Calculated properties

At the DFT-HSE06 level, InCo8 (001) in I4/mmm, No. 139 (t_film = 5.3 Å) (remark: doubtful: the cells may be in different spin or electronic states, so their differences needn't come from the stated change) shows a vacuum work function of 4.07 eV.

According to DFT-PBEsol, Cd4S3Se (010) in C2/m, No. 12 (t_film = 9.6 Å) has a vacuum work function of 4.97 eV.

At the DFT-HSE06 level, Zn4AgAu2 (0001) in R-3m, No. 166 (t_film = 13.8 Å) (remark: doubtful) shows a vacuum work function of 4.08 eV.

According to DFT-PBEsol, GaPtV (110) in I4mm, No. 107 (t_film = 9.8 Å) has a vacuum work function of 4.53 eV.

At the DFT-PBEsol level, PdCo4Sc5 (110) in P4/mmm, No. 123 (t_film = 6.5 Å) shows a vacuum work function of 3.98 eV.

At the DFT-PBEsol level, Co8N (111) in Fm-3m, No. 225 (t_film = 16.4 Å) shows a vacuum work function of 5.34 eV.

According to DFT-r2SCAN, AlNi2Nb (10-10) in P63/mmc, No. 194 (t_film = 10.4 Å) has a vacuum work function of 4.07 eV.

According to DFT-PBEsol, the (100) surface of Ga7Al3 in C2/m (7.4 Å film) has a vacuum work function of 4.19 eV.

At the DFT-r2SCAN level, PdVNb6 (100) in I4/mmm, No. 139 (t_film = 6.9 Å) shows a vacuum work function of 4.42 eV.

According to DFT-r2SCAN, the (110) surface of Au2Ag3Cu2 in Cmmm (12.0 Å film) has a vacuum work function of 4.41 eV.

According to DFT-HSE06, a thin (100)-oriented layer of Fe4YGe2 (~7 Å thick, outermost Ge replaced by Sn) (remark: doubtful) has a vacuum work function of 4.66 eV.

According to DFT-PBEsol, Rh4TiMg3 (10-10) in R-3m, No. 166 (t_film = 6.3 Å) has a vacuum work function of 4.15 eV.

According to DFT-HSE06, the (10-10) surface of Y3Se2 in R-3c (7.9 Å film) has a vacuum work function of 3.03 eV.

According to r²SCAN+rVV10, a Vac_Se^× center (next to 2 Cr and 1 Mn) in a sheet of MnCrSe4 (supercell of 36 atoms) has a vacuum work function of 5.77 eV.

According to AM05, RuW5Ta6 (001) in Immm, No. 71 (t_film = 20.3 Å) has a vacuum work function of 4.45 eV.

At the DFT-PBEsol level, CoTa5 (010) in Cmmm, No. 65 (t_film = 6.6 Å) shows a vacuum work function of 4.76 eV.

According to DFT-PBEsol, Ru5NbTi4 (110) in P4/mmm, No. 123 (t_film = 6.5 Å) has a vacuum work function of 4.63 eV.

At the MS0 level, InBaTeO6 (11-20) in P312, No. 149 (t_film = 10.9 Å) shows a vacuum work function of 7.21 eV.

According to r²SCAN+D3(BJ)-ATM, InAu2 (101) in I4/mcm, No. 140 (t_film = 6.8 Å) has a vacuum work function of 4.52 eV.

According to r²SCAN+D3(BJ), the (100) surface of Y2Cu2O5 in C2/m (22.9 Å film) has a vacuum work function of 4.91 eV.

According to DFT-PBEsol, the (001) surface of NbNi2 in I4/mmm (15.6 Å film) has a vacuum work function of 5.14 eV.

At the DFT-HSE06 level, a thin (110)-oriented layer of CuAg2Mg (roughly 11 angstroms thick) shows a vacuum work function of 4.22 eV.

According to DFT-PBEsol, the (100) surface of MgAg8In2 in C2/m (7.2 Å film) has a vacuum work function of 4.25 eV.

At the r²SCAN+rVV10 level, Cr3V5 (110) in P4/mmm, No. 123 (t_film = 10.2 Å) shows a vacuum work function of 4.95 eV.